Calculated properties

Task: estimate the PBEsol result for the (11-20) surface of MoP [P-6m2] (8.0 Å film).
Answer: mean nearest-neighbour distance 2.399 angstrom, slab thickness between the outermost nuclei 6.651 angstrom and min. internuclear distance 2.368 angstrom

Task: estimate the LDA result for diamond-cubic Ge.
Answer: K0 73 GPa
Experiment gives Ge (Fd-3m) a bulk modulus of 75 GPa (diamond, 300 K).

Q: What does WC give for ordered Li2Si1.5Ge0.5O5 [P1]?
A: The average electron effective mass is 0.63 m₀.

Task: estimate the PBEsol result for the LaRhGe3 (100) surface [I4mm] (film 6.6 angstroms in thickness).
Answer: E_surf 1.1 J/m²

Q: What does rev-vdW-DF2 give for a sheet of NbS2Br2 [P-1] (1 layer)?
A: The VBM depth below vacuum is 5.8 eV.

Q: What does PBEsol give for a neutral Se-on-S antisite in a sheet of TaNbS2Se2 (36-atom cell, from the pure elements)?
A: The E_f is 0.4 eV.

Q: What does PBEsol give for the (010) surface of Pb2SnSe2Te [Imm2] (9.3 Å film) (remark: doubtful)?
A: The computed band gap is 0.4 eV.

Q: What does PBEsol give for the In2AlPSb2 (010) surface [Imm2] (film 6.6 angstroms in thickness)?
A: The mean nearest-neighbour distance is 2.622 angstrom, the slab thickness between the outermost nuclei is 5.213 angstrom and the min. internuclear distance is 2.451 angstrom.

Task: estimate the PBEsol result for AuAlGa [F-43m] (remark: without LO-TO splitting).
Answer: ω_max(Γ) 234 cm^-1

Task: estimate the r2SCAN+D3(BJ) result for a neutral sulfur monovacancy (VS) in HfSSe [P-3m1] (24-atom supercell, elemental reference states) (remark: doubtful).
Answer: E_f 4.7 eV

Task: estimate the PBE result for TiNb2MnP2 [Pmn2_1].
Answer: N(E) within ~0.4 eV of EF 0.554 states/eV per atom, spin polarisation in the vicinity of the Fermi level 1.69 % and largest on-site spin moment 2.173 Bohr magnetons

Task: estimate the HSE06@PBE result for the wurtzite BP (11-20) surface (film 14.4 angstroms in thickness).
Answer: CBM depth below vacuum 4.1 eV

Task: estimate the MACE-MPA-0 (machine-learned potential) result for HfZr5N6 [P-6m2].
Answer: modulus of rigidity (Hill average) 141.7 GPa, isotropic Young's modulus in the Voigt–Reuss–Hill (VRH) scheme 354.1 GPa, C11 441.0 GPa, C12 122.9 GPa, C13 126.4 GPa and C33 485.9 GPa

Q: What does LDA give for the ordered Zr0.5Ti0.5GeSi (110) surface [F222] (film 4.3 angstroms in thickness) (remark: doubtful: it includes the strain energy of another functional's geometry)?
A: The E_surf is 1.5 J/m².

Q: What does RPBE give for Ge5C [Imm2]?
A: The N(E) within ~0.2 eV of EF is 0.069 states/eV per atom.

Task: estimate the MACE-MPA-0+D3(BJ) (machine-learned potential) result for Al4In4Te2Se3S3 [P3m1].
Answer: E_form -0.5 eV per atom

Task: estimate the PBEsol result for NiAl3 [P2_1/m].
Answer: cell volume per atom 14 A^3/atom

Q: What does PBE give for neutral interstitial oxygen (O(i)) in In5AlSb6 [Pmm2] (24-atom supercell)?
A: The computed energy gap between occupied and unoccupied states is 0.057 eV.

Q: What does PBE give for the AuInSe2 (11-20) surface [R3m] (film 4.3 angstroms in thickness)?
A: The CBM depth below vacuum is 3.6 eV.

Task: estimate the r2SCAN+rVV10 result for BiCrO3 [R32].
Answer: total magnetic moment per atom 0.6 Bohr magnetons per atom
As measured, BiCrO3 (C2/c) has a saturation moment per atom of 0.01 μB (in a saturating field, approximate weak net moment of antiferromagnet, below 120 K).

Task: estimate the r2SCAN+D3(BJ)-ATM result for the Ga2BSbAs2 (11-20) surface [P3m1] (film 9.7 angstroms in thickness).
Answer: VBM depth below vacuum 5.0 eV

Task: estimate the PBE result for a sheet of TaSe2.
Answer: work function Φ 4.7 eV

Task: estimate the PBE result for Pd4Au3Ag2In3 [Imm2].
Answer: cell volume per atom 18 A^3/atom

Q: What does MACE-MPA-0 (machine-learned potential) give for La5Y3O8H8 [P-4m2]?
A: The K0 is 105 GPa.